1. HCOOH adsorbed on a Ru(0001) slab already carrying 3.1 Me-amd per nm², 1.59 nm² cell, Me-amd: N,N'-dimethylacetamidinate: r²SCAN+rVV10//rev-vdW-DF2 (remark: the same calculation in rev-vdW-DF2 missed its lab check on clean surfaces) binding energy to the surface (negative if bound) -0.58 eV
2. BH3 adsorbed on Mo(321) precovered with 3.0 (CH3)3CN per nm², 1.67 nm² cell: optB88-vdW//rev-vdW-DF2 (remark: the same calculation in rev-vdW-DF2 missed its lab check on clean surfaces; the layer rearranges into a lower form than its reference; the search may have missed a lower arrangement of the layer) binding energy to the surface (negative if bound) -2.88 eV